formula  system  method  remark  result
molybdenum (110) surface with an ordered (2×1) oxygen adlayer in three-fold hollows at half-monolayer coverage  reaction RuCp2 → C10H9Ru* + H* (by C-H scission, on the surface's metal atoms; RuCp2 = bis(cyclopentadienyl)ruthenium), surface cell area 1.12 nm², p = 10 Pa  transition-state theory on rev-vdW-DF2//r2SCAN+rVV10  this method missed its lab check on sticking probabilities  Arrhenius parameter E<sub>a</sub> for the rate constant from the adsorbed state at 250 °C 0.64 eV; log10 of the forward rate constant from the adsorbed state (s⁻¹) at 250 °C 6.3; log10(k<sub>rev</sub>/s⁻¹) at 250 °C 5.5; log10 of the fraction of impinging molecules that react at 250 °C -4.6
amorphous SiO<sub>2</sub> surface with an OH density of 4.1 nm⁻²  reaction O-H* + Mn(iPr-amd)2 → O-Mn(iPr-amd)* + HiPr-amd (Mn(iPr-amd)2 = bis(N,N'-diisopropylacetamidinato)manganese) at a full inhibitor layer of (dimethylamino)trimethylsilane (bound by SiMe3(NMe2) + H* → SiC3H9* + C2H7N; 2.8 per nm²), less one molecule per cell,, supercell area of 1.45 nm²  r2SCAN+rVV10  not checked against measurements; crowded by its periodic images; one patch of a glass that a learned potential made; the slab has a lower form  E<sub>TS</sub> − E<sub>IS</sub>, with the adsorbed state as initial state (IS) 0.59 eV
bare Ru(0001)  reaction Ru(acac)2(CO)2 → Ru(acac)2(CO)* + CO* (Ru(acac)2(CO)2 = bis(acetylacetonato)dicarbonylruthenium) at a full inhibitor layer of bis(dimethylamino)dimethylsilane (bound by SiMe2(NMe2)2 → SiC6H17N2* + ½ H2; 1.9 per nm²), 1.57 nm² cell, gas at 10 Pa  transition-state theory on r2SCAN+rVV10  not checked against measurements; from a constrained structure, not a true saddle; the inhibitors move aside, over an unknown barrier; the top may be a constrained point on the way into the layer; the top may be too high; with estimated vibrations  Arrhenius parameter E<sub>a</sub> for the rate constant from the adsorbed state at 250 °C 1.51 eV; log10 of the attempt frequency for reaction from the adsorbed state in s⁻¹ at 250 °C 11.8; log10 of the forward rate constant from the adsorbed state (s⁻¹) at 250 °C -2.7; log10(k<sub>rev</sub>/s⁻¹) at 250 °C -2.9; log10 of the fraction of impinging molecules that react at 250 °C -15.1
amorphous Al2O3 with 7.2 OH per nm², carrying the product of O-H* + MoCp2H2 → O-MoH2(C5H5)* + CpH  H2 adsorbed, supercell area of 1.11 nm²  r2SCAN+rVV10  not checked against measurements; one patch of a glass that a learned potential made; the slab has a lower form  molecular adsorption energy (negative if bound) -0.11 eV
bare TiN(100) slab  reaction SiH3(NSi2H6) → SiH3* + NSi2H6* at a full inhibitor layer of butanethiol (bound by BuSH → C4H9S* + ½ H2; 5.6 per nm²), surface cell area 1.78 nm², p = 10 Pa  transition-state theory on r2SCAN+rVV10  not checked against measurements; from a constrained structure, not a true saddle; the final products' energy is unknown; the inhibitors move aside, over an unknown barrier; the reference layer relaxed to a lower form; with estimated vibrations  base-10 logarithm of the per-site net rate in s⁻¹ at 150 °C, assuming no competing reactions -55.3; base-10 logarithm of the per-site net rate in s⁻¹ at 250 °C, assuming no competing reactions -45.4; base-10 logarithm of the per-site net rate in s⁻¹ at 350 °C, assuming no competing reactions -38.7
bare copper(111)  triethylaluminium adsorbed on a full inhibitor layer of butanethiol (bound by BuSH → C4H9S* + ½ H2; 6.1 per nm²), supercell area of 1.48 nm²  transition-state theory on optB88-vdW//r2SCAN+rVV10  not checked against measurements; with estimated vibrations  150 °C rate constant for desorption as the intact molecule, as log10(k/s⁻¹) 10.7; 250 °C rate constant for desorption as the intact molecule, as log10(k/s⁻¹) 12.0; 350 °C rate constant for desorption as the intact molecule, as log10(k/s⁻¹) 12.9
amorphous WO3 with 4.1 OH per nm² (a model of tungsten's native oxide)  reaction O-H* + HfCl4 → O-HfCl3* + HCl at a full inhibitor layer of butylphosphonic acid (bound by BuPO3H2 + OH* → PC4H10O3* + H2O; 1.4 per nm²), less one molecule per cell,, 1.46 nm² cell  rev-vdW-DF2//r2SCAN+rVV10  not checked against measurements; one patch of a glass that a learned potential made  transition-state energy relative to the separated reactants -0.39 eV; E<sub>TS</sub> − E<sub>IS</sub>, with the adsorbed state as initial state (IS) 0.53 eV; ΔE<sub>TS</sub>, inhibited minus uninhibited surface, each at its best site 0.22 eV; reaction energy to the adsorbed products, relative to the separated reactants -0.75 eV; net reaction energy with reactants and products at infinite separation -0.75 eV
bare iridium(111)  reaction Hf(NMe2)4 → C8H23HfN4* + H* (by C-H scission; Hf(NMe2)4 = tetrakis(dimethylamido)hafnium), supercell area of 1.02 nm²  r2SCAN+rVV10  crowded by its periodic images  d<sub>TS</sub>(C–H) of the bond cleaved in the reaction 1.45 angstrom; lower bound on ν<sub>imag</sub> of the transition state 760 cm⁻¹; ΔE<sub>ZPE</sub> of the transition state with respect to the isolated reactants -0.03 eV
amorphous HfO<sub>2</sub> surface with an OH density of 6.7 nm⁻²  reaction Hf(NEtMe)4 → HfC12H32N4(H)* (in which the surface's O-H bond parts, with what it took from the surface in brackets; Hf(NEtMe)4 = tetrakis(ethylmethylamido)hafnium), surface cell area 1.19 nm², p = 10 Pa  transition-state theory on HSE06-D3(BJ)//r2SCAN+rVV10  r2SCAN+rVV10 missed its lab check on sticking probabilities; crowded by its periodic images; includes a rearrangement of the surface; one patch of a glass that a learned potential made; with estimated vibrations  log10 of the forward rate constant from the adsorbed state (s⁻¹) at 250 °C 8.1
bare cobalt(0001)  H2O adsorbed on a full inhibitor layer of butylphosphonic acid (bound by BuPO3H2 → PC4H10O3* + ½ H2; 5.4 per nm²), surface cell area 1.47 nm², p = 10 Pa  transition-state theory on optB88-vdW//r2SCAN+rVV10  r2SCAN+rVV10 missed its lab check on layers' densities and losses  lg θ<sub>eq</sub> for molecular adsorption at 250 °C, with no reactions considered -13.3
H-terminated Si(110) (one H per top-layer Si atom)  reaction Si-H* + Hf(MeCp)2Me(OMe) → Si-Hf(MeCp)2Me* + MeOH (Hf(MeCp)2Me(OMe) = methoxo(methyl)bis(methylcyclopentadienyl)hafnium), surface cell area 1.25 nm², p = 10 Pa  transition-state theory on r2SCAN+rVV10  this method missed its lab check on sticking probabilities; a lower path may exist; the saddle may be that of another motion; with estimated vibrations  base-10 logarithm of the per-site net rate in s⁻¹ at 150 °C, assuming no competing reactions -24.4; base-10 logarithm of the per-site net rate in s⁻¹ at 250 °C, assuming no competing reactions -20.2; base-10 logarithm of the per-site net rate in s⁻¹ at 350 °C, assuming no competing reactions -17.4; base-10 logarithm of the per-site net rate in s⁻¹ at 450 °C, assuming no competing reactions -15.3
bare tungsten(110)  HfCl4 adsorbed on a full inhibitor layer of 1-octanethiol (bound by OctSH → C8H17S* + ½ H2; 6.1 per nm²), surface cell area 1.48 nm², p = 10 Pa  transition-state theory on r2SCAN+rVV10  not checked against measurements; with estimated vibrations  lg θ<sub>eq</sub> for molecular adsorption at 250 °C, with no reactions considered -10.7
wurtzite-structure (B4) CoO(0001) with 5.7 bridging OH per nm², standing in for the native oxide of cobalt  reaction C3H9OSi* + H2 → C3H10OSi + H* at a full inhibitor layer of (dimethylamino)trimethylsilane (bound by SiMe3(NMe2) + H* → SiC3H9* + C2H7N; 2.8 per nm²), supercell area of 1.40 nm²  r2SCAN+rVV10  -  product-state length of the newly formed H–Co bond 1.59 angstrom
amorphous Si3N4 with 4.3 NH2 and 4.3 NH per nm²  reaction N-H* + HfCp(NMe2)3 → N-Hf(C5H5)(NMe2)2* + HNMe2 (HfCp(NMe2)3 = (cyclopentadienyl)tris(dimethylamido)hafnium) at a full inhibitor layer of octylphosphonic acid (bound by OctPO3H2 + NH2* → PC8H18O3* + NH3; 4.3 per nm²), less one molecule per cell,, 1.16 nm² cell, gas at 10 Pa  transition-state theory on ωB97M-V//r2SCAN+rVV10  not checked against measurements; from a constrained structure, not a true saddle; its edge-sharing tetrahedra may be unusually reactive; one patch of a glass that a learned potential made; the final products' energy is unknown; the reference layer relaxed to a lower form; the slab has a lower form; with estimated vibrations  base-10 logarithm of the per-site net rate in s⁻¹ at 150 °C, assuming no competing reactions -66.9; base-10 logarithm of the per-site net rate in s⁻¹ at 250 °C, assuming no competing reactions -54.9; base-10 logarithm of the per-site net rate in s⁻¹ at 350 °C, assuming no competing reactions -46.8
amorphous MoO<sub>3</sub> with 4.1 OH/nm² (model of the native oxide on Mo)  reaction O-H* + MoCl5 → O-MoCl4* + HCl at a full inhibitor layer of acetic acid (bound by AcOH + OH* → C2H3O2* + H2O; 4.1 per nm²), less one molecule per cell,, supercell area of 1.46 nm²  r2SCAN+rVV10  not checked against measurements; a structure isn't fully relaxed; one patch of a glass that a learned potential made; the reference layer relaxed to a lower form  net reaction energy with reactants and products at infinite separation 0.10 eV
bare TaN(100), cubic phase, distorted  reaction MoO2(acac)2 → C10H13MoO6* + H* (by C-H scission, with the H going to the surface's N; MoO2(acac)2 = bis(acetylacetonato)dioxomolybdenum), supercell area of 1.54 nm²  rev-vdW-DF2//r2SCAN+rVV10  not checked against measurements; a structure isn't fully relaxed; its electronic state is in doubt; other bonds change too; the ideal slab's distortion is peculiar to this cell  reaction energy to the adsorbed products, relative to the separated reactants -6.63 eV